r²SCAN gives a (100)-oriented surface of vanadium arsenide (V5As4) (I4/m) (outermost layer As, subsurface V) a moment within spheres of topmost atoms (V) of 1.33 μB.

r²SCAN predicts that the (012) surface of SrAg2BiF8 (P-1) (ending in F over F, F and F) has a moment within spheres of topmost atoms (Ag) of 0.03 μB.

r²SCAN+U gives a (100)-oriented surface of barium cobalt fluoride (BaCoF5) (P2_12_12_1) (outermost layer F, subsurface F (out of CoF), Ba, Co (out of CoF) and F) a moment within spheres of topmost atoms (Co) of 2.98 μB.

r²SCAN gives a (111)-oriented surface of Ni-Mn-Al compound Ni2MnAl (Fm-3m) (outermost layer a half layer of Mn, subsurface Ni) a moment within spheres of topmost atoms (Mn) of 4.00 μB and a moment within spheres of topmost atoms (Ni) of 0.42 μB.

r²SCAN+rVV10 predicts that a (111)-oriented surface of yttrium manganese selenide (Y2MnSe4) (Fd-3m) (outermost layer a half layer of Y, subsurface Mn) has a moment within spheres of topmost atoms (Mn) of 4.25 μB.

r²SCAN+U gives the (110) surface of FeSiO3 (C2/c) (ending in O over Fe) a moment within spheres of topmost atoms (Fe) of 3.30 μB.

r²SCAN gives the (102) surface of FePt2Zn (P4/mmm) (ending in FePt2Zn over FePt2Zn) a moment within spheres of topmost atoms (Fe) of 3.44 μB.

r²SCAN predicts that Cr3GeC (010) (Cmcm) (outermost layer Ge, subsurface 2 Cr) has a moment within spheres of topmost atoms (Cr) of 2.10 μB.

r²SCAN gives a (10-11)-oriented surface of strontium ruthenium oxide (SrRu2O6) (P-31m) (outermost layer 2 O, subsurface Ru) a moment within spheres of topmost atoms (Ru) of 0.34 μB.

r²SCAN+rVV10 gives a (10-11)-oriented surface of barium gadolinium indium sulfide (Ba3GdInS6) (R-3c) (outermost layer a half layer of In, subsurface S) a moment within spheres of topmost atoms (Gd) of 6.95 μB.

r²SCAN gives a (100)-oriented surface of Sc-Zr-In compound ScZrIn2 (P4/mmm) (outermost layer a half layer of In, subsurface ScZr) a moment within spheres of topmost atoms (Sc) of 0.31 μB.

r²SCAN gives the (10-1) surface of Sr2YIrO6 (P21/c) (ending in O over O and O) a moment within spheres of topmost atoms (Ir) of 0.74 μB.